First-principles data

GGA-PBEsol run on orthorhombic In2TeS (Pmn21) (remark: doubtful) finished: mean electronic relative permittivity = 14.97, mean lattice thermal conductivity at 300 K = 1.912 W/(m K), mean lattice thermal conductivity at 300 K with a single isotope of each element = 1.920 W/(m K), long-wavelength refractive index (mean over directions) = 3.869
GGA-PBEsol run on rhombohedral rubidium beryllium phosphide Rb4BeP2 (R-3m) (remark: doubtful) finished: mean electronic relative permittivity = 4.545, long-wavelength refractive index (mean over directions) = 2.132